DFT results

According to r2SCAN+rVV10, bare Al(100) following bromine adsorption, 6.3 × 10¹⁴ cm⁻² Br added (1.27 nm² cell) (remark: a rebuilt layer, which a real surface needn't reach; from a provisional projection) has an average back-bond ICOHP to Al before surface modification (bonds that stay intact, surface Al that receives 1 added Br) of -2.02 eV and a mean ICOHP of the intact Al–Al back bonds after modification, for surface Al bonded to 1 added Br of -1.67 eV.